{"compound": "amorphous In-Ga-Zn oxide (In:Ga:Zn = 2:3:1)", "system": "O atom (bonded to 2 Ga and 2 Zn; 3.00 Å from the defect) at an O vacancy with one H 2.0 Å away (charge -1; as H on metal; the missing O was bonded to 1 In and 2 Ga; the metals nearest to the vacant site are In at 1.5 Å, Ga at 2.0 Å, Ga at 2.6 Å, Zn at 3.3 Å and Ga at 3.4 Å)", "method": "r2SCAN", "remark": "not checked against measurements; a learned potential made the glass; it may ionize in a larger cell; metals trap two of the electrons, and in HSE06 such forms are almost never as stable as charge +1; without the cell's charged background, about 0.2 eV higher per unit of positive charge; with the core hole its sign may differ", "initial-state O 1s binding-energy shift (relative to its element's mean in the defect-free film) [eV]": 0.10, "initial-state O 1s binding-energy shift (relative to the same atom without the defect) [eV]": 0.00}